Computed values

compound	symmetry	case	method	remark	result	expt.
rhombohedral NdAl3(BO3)4	R32, #155	-	HSE	4f moments left out	magnetic moment 0.00 μ_B/atom	-
orthorhombic SrAu2GeSe4	I222, #23	-	r2SCAN, averaged at 300 K, over all directions	-	direction-averaged hole mass 0.60 m₀	-
cubic CaMo2O4	Fd-3m, #227	-	r2SCAN+U	-	ρ 5.15 g/cm3; energy relative to competing phases 34 meV atom⁻¹	-
orthorhombic Ti6ON2	Pnnm, #58	spin-orbit: if heavy	linear response in r2SCAN	-	electron-phonon coupling constant λ 0.27	-
cubic LiNi2Si(331) surface	Fm-3m, #225	without spin polarization	r²SCAN	-	γ_surf 1.51 J m-2	-
NdAlO3	R-3c	-	r2SCAN, quasi-harmonic to first order	-	mean linear thermal expansion coefficient at 300 K from r2SCAN 8.0 10⁻⁶/K; mean linear CTE (300–1000 K, r2SCAN) 9.7 10⁻⁶/K; thermodynamic Gruneisen parameter γ_th at T = 300 K from the r2SCAN meta-GGA 1.70; r2SCAN thermal pressure coefficient at 300 K 4.85 MPa/K	linear thermal expansion coefficient = 10 10⁻⁶/K (trigonal, single crystal)
γ-N(001) surface	-	-	r2SCAN+rVV10	-	γ_surf 0.05 J m-2	-
tetragonal CaFeO4	I41/a, #88	-	HSE	-	theoretical minimum direct energy gap 2.95 eV	-